Calculated properties

compound; case; functional; remark; result
clean TiN(100) surface; "reaction RuCpEt(CO)2 → Ru(C5H5)(CO)2* + Et* (RuCpEt(CO)2 = dicarbonyl(cyclopentadienyl)(ethyl)ruthenium) at a full inhibitor layer of bis(dimethylamino)dimethylsilane (bound by SiMe2(NMe2)2 → SiC4H12N* + C2H6N*; 1.1 per nm²), surface cell area 1.78 nm², p = 10 Pa"; transition-state theory on r²SCAN+rVV10; "not checked against measurements; its electronic state is in doubt; other bonds change too; the inhibitors move aside, over an unknown barrier; with estimated vibrations"; "Arrhenius activation energy of the reaction from the adsorbed state (250 °C) 1.51 eV; log10 of the prefactor of the reaction from the adsorbed state in s⁻¹ (250 °C) 14.8; log10 of the rate constant of the reaction from the adsorbed state in s⁻¹ (250 °C) 0.3; log10 of the reverse rate constant in s⁻¹ (250 °C) 2.4; log10 of the forward rate per site in s⁻¹, ignoring the reverse reaction (250 °C) -6.2"
amorphous HfO2 with 6.7 OH per 100 Å² of surface; "tetrakis(dimethylamido)hafnium adsorbed on a full inhibitor layer of p-toluidine (bound by toluidine + OH* → C7H8N* + H2O; 4.2 per nm²), less one molecule per cell,, 1.19 nm² of surface per supercell"; ωB97M-V//r²SCAN+rVV10; "not checked against measurements; one patch of a glass that a learned potential made"; molecular adsorption energy (negative if bound) -1.12 eV
clean (111) surface of copper; "reaction [C3H3N2]* + Ru(tmm)(CO)3 → [C3H3N2]Ru(tmm)(CO)2* + CO (Ru(tmm)(CO)3 = tricarbonyl(trimethylenemethane)ruthenium) at a full inhibitor layer of imidazole (bound by imidazole → C3H3N2* + ½ H2; 6.1 per nm²), surface cell area 1.48 nm², p = 10 Pa"; transition-state theory on optB88-vdW//r²SCAN+rVV10; "not checked against measurements; from a constrained structure, not a true saddle; the final products' energy is unknown; with estimated vibrations"; "log10 of the net rate per site in s⁻¹, ignoring competing reactions (150 °C) -29.6; log10 of the net rate per site in s⁻¹, ignoring competing reactions (250 °C) -24.1; log10 of the net rate per site in s⁻¹, ignoring competing reactions (350 °C) -20.4"
clean (0001) surface of ruthenium; "bis(cyclopentadienyl)cobalt adsorbed on a full inhibitor layer of (dimethylamino)trimethylsilane (bound by SiMe3(NMe2) → SiC5H14N* + ½ H2; 1.9 per nm²), 1.57 nm² of surface per supercell"; rev-vdW-DF2//r²SCAN+rVV10; not checked against measurements; molecular adsorption energy (negative if bound) -0.57 eV
amorphous SiO2 with 4.1 OH per 100 Å² of surface; "MoO2Cl2 adsorbed on a full inhibitor layer of benzoic acid (bound by PhCOOH + OH* → C7H5O2* + H2O; 3.4 per nm²), surface cell area 1.45 nm², p = 10 Pa"; transition-state theory on HSE06-D3(BJ)//r²SCAN+rVV10; "not checked against measurements; one patch of a glass that a learned potential made; the slab has a lower form; with estimated vibrations"; log10 of the equilibrium fractional coverage by the intact molecule, ignoring reactions (400 °C) -9.1
clean (110) surface of tungsten; "Mo(CO)6 adsorbed on a full inhibitor layer of 1-octanethiol (bound by OctSH → C8H17S* + ½ H2; 6.1 per nm²), 1.48 nm² of surface per supercell"; r²SCAN+rVV10; not checked against measurements; molecular adsorption energy (negative if bound) -0.30 eV